formula  symmetry  system  method  remark  result
Ru3Y2Ge5  Ibam  r2SCAN structure, axes c < a < b  r²SCAN + spin-orbit coupling + Boltzmann transport with a constant mean free path  not checked against measurements  transverse orbital magnetoresistance Δρ/ρ (averaged over three axes, with field times mean free path at 100 T nm) 6.7 %; transverse orbital magnetoresistance Δρ/ρ (averaged over three axes, with field times mean free path at 1000 T nm) 160 %; longitudinal orbital magnetoresistance Δρ/ρ (averaged over three axes, with field times mean free path at 100 T nm) 2.7 %; longitudinal orbital magnetoresistance Δρ/ρ (averaged over three axes, with field times mean free path at 1000 T nm) 27 %
amorphous In-Ga-Zn oxide (In:Ga:Zn = 1:1:2)  -  Zn atom (bonded to 4 O; 3.94 Å from the defect) at interstitial H (charge +1; as a hydroxyl; nearest metals Zn at 2.3 Å, Zn at 2.5 Å, Ga at 2.5 Å, In at 2.9 Å and Ga at 3.0 Å)  HSE06 on r²SCAN geometries  such values missed their lab check; a learned potential made the glass  quadrupole coupling C_Q of ⁶⁷Zn -8.3 MHz
amorphous SiO2 surface bearing 4.1 OH groups per nm²  -  reaction [C6H4N3]* + MoCl5 → Cl* + [C6H4N3]MoCl4 at a full inhibitor layer of benzotriazole (bound by benzotriazole + OH* → C6H4N3* + H2O; 2.1 per nm²), less one molecule per cell,, 1.45 nm² cell  HSE06-D3(BJ)//r²SCAN+rVV10  not checked against measurements; from a constrained structure, not a true saddle; one patch of a glass that a learned potential made; the reference layer relaxed to a lower form; the slab has a lower form  transition-state energy (relative to the separated reactants) 0.90 eV; activation barrier (from the adsorbed state) 1.91 eV
Si(100)-(2×1) slab with one H per dimer atom, after 5.1 HCl molecules per nm² are adsorbed  -  1.18 nm² cell  r²SCAN+rVV10  a rebuilt layer, which a real surface needn't reach  mean Bader charge (added H bonded to 1 Si) -0.67 e; mean H-Si bond length (added H bonded to 1 Si) 1.490 Å
bare Pnma-NiSi(010) (shortest cell edge along b)  -  reacted GeCl4 (split into Cl3Ge (on Ni and Si) and Cl (on Si)), coverage 0.89 per nm²  r²SCAN on r²SCAN+rVV10 geometries  the thin slab distorts; the surface is metastable, as it has a lower form; other products may be lower  work function with the adsorbate 4.97 eV
a-InGaZnO4 (low density, 5.24 g/cc)  -  In atom (bonded to 5 O; 3.60 Å from the defect) at an O vacancy holding one H (charge +1; as H on metal; the missing O was bonded to 2 In, 1 Ga and 1 Zn; nearest metals Ga at 1.8 Å, Zn at 2.0 Å, In at 2.5 Å, In at 3.1 Å and In at 3.7 Å)  r²SCAN  such values missed their lab check, which had only other elements; a learned potential made the glass  quadrupole coupling C_Q of ¹¹⁵In -193 MHz; field-gradient asymmetry η 0.67
Ge (germanium)  Fd-3m  glide on (111) with slip vector 1/2[1-10], in the shuffle set, with 2×10²⁰ free holes per cm³  LDA on r²SCAN geometries  not checked against measurements  unstable stacking fault energy (also relaxed sideways) 1169 mJ/m²
hcp zinc metal  P63/mmc  -  GGA-PBEsol  not checked against measurements  product ρλ of resistivity and mean free path (constant mean free path, along a) 10.3 ×10⁻¹⁶ Ω m²; product ρλ of resistivity and mean free path (constant mean free path, along c) 7.44 ×10⁻¹⁶ Ω m²; product ρλ of resistivity and mean free path (constant mean free path, averaged over directions) 9.13 ×10⁻¹⁶ Ω m²
β-Si3N4(0001) terminated with 6.0 NH2 and 6.0 NH groups per nm²  -  reaction N-SiH2(NEt2)* + NH3 → N-SiH2(NH2)* + HNEt2 (co-reactant's ligand exchange; following N-H* + SiH2(NEt2)2 → N-SiH2(NEt2)* + HNEt2; the grafted Si is bonded to one NH of the surface), 1.50 nm² cell  r²SCAN+rVV10  -  length of the new Si-N bond in the product 1.71 Å
MoOCl4* + Si* → MoOCl3* + SiCl* on Mo(110) predosed to 10.7 Si per nm²  -  1.12 nm² cell  harmonic transition-state theory on rev-vdW-DF2  this method missed its lab check on clean surfaces' barriers; the surface itself rearranges; an adsorbed state may be short-lived; it may split as it lands; a ligand has nearly left the adsorbed molecule; only an estimate, as no saddle converged; may be too fast, as any rise to the separated fragments isn't counted  log10 of the forward rate constant in s⁻¹ (200 °C, per site at unit coverages) 2.7; log10 of the forward rate constant in s⁻¹ (300 °C, per site at unit coverages) 4.4; log10 of the forward rate constant in s⁻¹ (400 °C, per site at unit coverages) 5.5
H2SO4 in aqueous solution  -  singlet, protonated at sulfuryl O ×2; ligand, in any protonation state: sulfate  B3LYP-D4/C-PCM with no outer waters  -  highest harmonic wavenumber 3655 cm-1
dangling bond of O3≡Si• type near the SiO2/Si0.75Ge0.25(110) interface (Si0.75Ge0.25 strained to Si)  -  4.3 Å into the amorphous SiO2 from interface 2, total charge 0, reaction: Si• + HF → Si-F + H  r²SCAN+rVV10 + transition-state theory with a kT/h prefactor  one path at one site in one model; not checked against measurements  log10 of the zero-point-corrected forward rate per second (at 125 °C) 5.9; log10 of the zero-point-corrected forward rate per second (at 400 °C) 9.0; log10 of the zero-point-corrected reverse rate per second (at 125 °C) -9.4; log10 of the zero-point-corrected reverse rate per second (at 400 °C) 0.0
H3PO4-facilitated reaction of water with SiH(SiH3)2-SiH3 (a silicon cluster model) that breaks the Si–Si bond in aqueous solution  -  3 further explicit waters, etchant at 1 mol/L, associative path  PBE0-D3(BJ)/SMD//B3LYP-D4  this method missed its lab check; in ωB97M-V/SMD it lies below a neighboring minimum, so is no barrier from that side  Gibbs energy of the first transition state relative to the separated reactants (Si-O forms and 2 H transfers, 25 °C) 132.0 kJ/mol
As-site-doped InAs (F-43m) with 6.6×10²⁰ Te atoms per cm³ (3.7% of that sublattice)  -  periodic array of neutral dopants, at the undoped r2SCAN+rVV10 lattice, no spin-orbit coupling  HSE06 on r²SCAN geometries  not checked against measurements  dopant scattering potential for electrons (rms matrix element times cell volume, between states 0.60 Å⁻¹ apart and 1.21 eV from the band edge) 25 eV Å³
monoclinic gallia  -  vacancy–N defect pair (V_O–N_O), in its lowest form at each charge  r²SCAN  its two charges lie on unlike sites or axes; not checked against measurements  transition level above valence band (+1/-1) 2.25 eV; pressure coefficient of the transition level's height above the valence band (+1/-1) -18 meV/GPa; pressure coefficient of the transition level's depth below the conduction band (+1/-1) 64 meV/GPa
wurtzite GaN containing 50 at.% gadolinium relative to total cations  -  stress-free, one quasi-random Ga24Gd24N48 cell, uniform polarization reversal through the layered hexagonal structure  r²SCAN+rVV10  -  spontaneous polarization (half the charge switched along c) 86.9 μC/cm²; mean travel of the anions relative to the cations 1.034 Å; effective charge of an anion over its travel -3.08 e
α-Al2O3  R-3c  interstitial O, charge -1, spin 1/2, about C2 symmetry, nucleus: O with 4 Al at 1.82 to 1.99 Å, 2.16 Å from the atom with the most spin, mean of 2 alike  HSE  this charge is never the stable one  isotropic ¹⁷O hyperfine coupling a -27.6 MHz; axial ¹⁷O hyperfine coupling b (A∥ = a + 2b) -6.98 MHz; quadrupole coupling eQVzz/h of ¹⁷O 2.11 MHz; field-gradient asymmetry η 0.72; net spin on the atom (in its Voronoi cell) 0.038 electrons; net s spin on the atom (in its PAW sphere) 0.003 electrons
TiN(001)/a-SiO2/TiN(001) stack with 1.7 extra O atoms per nm²  -  model's 39 N atoms bonded to six Ti in the electrode in a stack  PBEsol on r²SCAN geometries  atoms' shifts narrowly missed their lab check; one small model of the interface  mean initial-state N 1s binding-energy shift (relative to the mean line inside the electrode) 0.03 eV; lowest initial-state N 1s binding-energy shift (relative to the mean line inside the electrode) -0.12 eV; highest initial-state N 1s binding-energy shift (relative to the mean line inside the electrode) 0.18 eV
defect complex of an oxygen vacancy and an added hydrogen atom near the a-Al2O3/a-InGaZn4O7 heterointerface  -  1.0 Å into the amorphous InGaZn4O7 from interface 1  HSE  one site in one model; a lower structure may be missing; the passivant doesn't stay bonded at the defect; includes a wider rearrangement of the stack; its depth differs with its charge; not checked against measurements  binding energy (positive if bound) relative to interstitial H 6.9 Å into the amorphous InGaZn4O7 (Fermi level at the VBM of amorphous InGaZn4O7) -0.69 eV; binding energy (positive if bound) relative to interstitial H 6.9 Å into the amorphous InGaZn4O7 (Fermi level at mid-gap of amorphous InGaZn4O7) -0.69 eV
ionizing electron–NbO(NH2) collision in the gas phase that yields the NbO cation, a neutral NH2 fragment and 2 free electrons  -  -  B2GP-PLYP-D3(BJ)//ωB97X-D3(BJ)  not checked against measurements  thermochemical threshold energy at 0 K 10.75 eV
(100) LiF surface  -  reaction Li* + F* + SiI4(g) → LiI* + SiFI3(g) at a top Li atom (originally bonded to 5 F), 1.18 nm² cell  ωB97M-V//r²SCAN+rVV10  not checked against measurements  reaction energy of the ligand's uptake -0.16 eV
amorphous HfO2 surface bearing 6.7 OH groups per nm²  -  reaction O-H* + HfCp2Me2 → O-Hf(C5H5)2Me* + CH4 (HfCp2Me2 = bis(cyclopentadienyl)dimethylhafnium), 1.19 nm² cell  ωB97M-V//r²SCAN+rVV10  r2SCAN+rVV10 missed its lab check on barriers; one patch of a glass that a learned potential made  activation barrier (from the adsorbed state) 0.98 eV; transition-state energy (relative to the separated reactants) -0.33 eV
transition state for O diffusion into Si-terminated Mo3Si(110)  -  1.5 O atoms/nm², between its most stable site up to 2.15 Å deep and that 2.15 to 4.3 Å deep  rev-vdW-DF2  -  height of O above the clean surface's top atoms -3.66 Å; distance from O to the nearest Si 1.69 Å; distance from O to the nearest Mo 2.02 Å; Bader charge of O -1.44 e
clean (0001) facet of Ru  -  reaction benzaldehyde → C7H5O* + H* (by C-H scission), 1.01 nm² cell  optB88-vdW//r²SCAN+rVV10  r2SCAN+rVV10 missed its lab check on barriers  activation barrier (from the adsorbed state) 0.54 eV; transition-state energy (relative to the separated reactants) -2.53 eV
amorphous indium gallium zinc oxide with an atomic ratio of In:Ga:Zn = 4:2:3  -  O atom (of a hydroxyl; neighbours Zn at 1.98 Å (which has 4 O), In at 2.17 Å (5 O), In at 2.58 Å (5 O); H at 0.982 Å; 0.98 Å from the defect) at interstitial H (charge +1; as a hydroxyl; nearest metals Zn at 2.5 Å, In at 2.6 Å, In at 2.9 Å, In at 3.1 Å and Ga at 3.2 Å)  r²SCAN  such values missed their lab check; a learned potential made the glass; the sign means little, as η is near 1  quadrupole coupling C_Q of ¹⁷O 5.73 MHz; field-gradient asymmetry η 0.99
wurtzite Al0.67Sc0.33N containing 8.33 at.% lanthanum relative to total cations  -  (0001) film at -2% biaxial strain, one quasi-random Al28Sc16La4N48 cell, lowest unconstrained path found for polarization reversal in 48 formula units  HSE06 on r²SCAN+rVV10 geometries  -  theoretical band gap (at the transition state) 3.62 eV
a-In-Ga-Zn-O with an In:Ga:Zn atomic ratio of 2:1:1  -  -  r²SCAN  a learned potential made the glass; this method's gaps are too narrow, to judge by measurements; larger cells give narrower gaps  theoretical gap with tail states 1.25 eV
SiClCH3* → CH3* + SiCl* reaction on silicon-terminated PtSi(011) (axes b < a < c)  -  -  harmonic transition-state theory on RPBE//rev-vdW-DF2  -  log10 of the forward rate constant in s⁻¹ (200 °C) 1.8; log10 of the forward rate constant in s⁻¹ (300 °C) 3.7; log10 of the forward rate constant in s⁻¹ (400 °C) 5.0; log10 of the backward rate constant in s⁻¹ (300 °C, per site at unit coverages) -1.2
the gas-phase ion-pair formation e⁻ + W(PF3)3 → W(PF3)2⁺ + PF3⁻ + e⁻  -  -  r²SCAN-D4//ωB97X-D3(BJ)  not checked against measurements; a ground state's spin is unsure  thermochemical threshold energy at 0 K 10.31 eV
phosphosilicate glass (PSG) with P:Si = 1:8 (Si32P4O74 model)  -  reaction P-O + NH3 → P-NH2 + H-O of one molecule with one P-O bond, at one 1.59 Å bond picked for a low transition state, with the attacked P bonded to 4 O, and the leaving O to 2 P at an angle of 132° to the bond, with the molecule beside it, before it reacts  r²SCAN+rVV10  the glass is a bond-switching model  Bader charge of the attacked P 3.76 e; Bader charge of the leaving O -1.55 e; Bader charge of the molecule's N -1.23 e; Bader charge of the transferred H 0.44 e
CCHC* dissociation into CHC* and C* on Rh(111) with 13.9 preadsorbed O atoms per nm²  -  1.01 nm² cell  RPBE//rev-vdW-DF2  the saddle has no imaginary mode on a rigid slab; the surface itself rearranges; the layer rearranges into a higher form than its reference, and a lower one may exist; the barrier may be too low, as DFT didn't follow the whole path  energy of the transition state less that on the clean surface, both relative to the gas 4.57 eV
model structure 2 for the SiO2-on-Si(001) system  -  Si atom (bonded to 3 O at 1.62 to 1.66 Å and 1 Si at 2.53 Å; 1.3 Å from the defect's centre; 2.2 Å into the amorphous SiO2 from the interface) at an O vacancy (charge 0; 2.5 Å into the amorphous SiO2 from the interface) in a stack  r²SCAN ΔSCF on HSE06 geometries  atoms' shifts narrowly missed their lab check; one small model of the interface; the frozen core made Si's shifts 12% too large in test molecules  core-level Si 2p binding-energy shift (relative to the same atom without the defect) -0.61 eV